Calculated properties

| compound | symmetry | theory | remark | E_f [eV atom⁻¹] | measured |
|---|---|---|---|---|---|
| MnCoNi2Al4 intermetallic | P4/mmm | r2SCAN-L | doubtful: it includes the strain energy of another functional's geometry | -0.53 | - |
| manganese gallium oxide Mn7Ga2O6 | C2/m | r2SCAN+rVV10 | doubtful: it includes the strain energy of another functional's geometry | -1.48 | - |
| zirconium copper silicide ZrCuSi | P6_3/mmc | OFR2 | - | -0.65 | - |
| LiTiIrSn intermetallic | F-43m | DFT-PBEsol | - | -0.72 | - |
| ZnGeSe | P3m1 | PET-MAD-S 1.6 (machine-learned potential) | - | -0.01 | - |
| NaLi2Ba3SbBi2 | Ima2 | DFT-PBEsol | - | -0.85 | - |
| Hf8SiC3 | R-3m | SevenNet-l3i5 (machine-learned potential) | - | -0.58 | - |
| HfSn3S7Te | P3m1 | DFT-HSE06 | doubtful: it includes the strain energy of another functional's geometry | -0.66 | - |
| Sb5BP6 | C2/m | DFT-r2SCAN | - | 0.25 | - |
| Ta3Nb4Ir6 intermetallic | R-3m | PET-OMat-S (machine-learned potential) | - | -0.54 | - |
| Rb3Na3Cd6AsP5 | P31m | DFT-PBEsol | - | -0.30 | - |
| MnAu6Cd intermetallic | C2/m | DFT-r2SCAN | doubtful: it includes the strain energy of another functional's geometry | -0.18 | - |
| uranium palladium germanide UPdGe | P-62m | BEEF-vdW | doubtful: it includes the strain energy of another functional's geometry | -0.35 | - |
| V3SeS | Cmcm | r2SCAN+D3(BJ) | - | -0.74 | - |
| CuAgSn intermetallic | R-3m | DFT-PBEsol | - | 0.06 | - |
| Ni8AgAu3 intermetallic | P-6m2 | optPBE-vdW | - | 0.24 | - |
| lanthanum silicide La5Si4 | C2/m | r2SCAN+SOC | doubtful: it includes the strain energy of another functional's geometry | -0.73 | - |
| barium nickel platinum phosphide Ba2Ni3PtP8 | P-4m2 | SevenNet-l3i5 (machine-learned potential) | - | -0.71 | - |
| PtTaNbTe6 | Cm | r2SCAN+rVV10 | - | -0.43 | - |
| lithium cerium nitride Li2CeN2 | P-3m1 | DFT-PBEsol | - | -1.06 | - |
| NaBH4 | Cmcm | PET-MAD-S 1.6 (machine-learned potential) | - | -0.33 | NaBH4 (Fm-3m): formation enthalpy = -188.6 kJ/mol (298 K) |
| HfZrO4 | I41/amd | DFT-r2SCAN | - | -3.80 | - |
| lithium nickel antimonide LiNi4Sb2 | R-3m | MS1 | doubtful: it includes the strain energy of another functional's geometry | -0.20 | - |
| tungsten tantalum selenide WTaSe4 | Cmm2 | r2SCAN+rVV10 | - | -0.75 | - |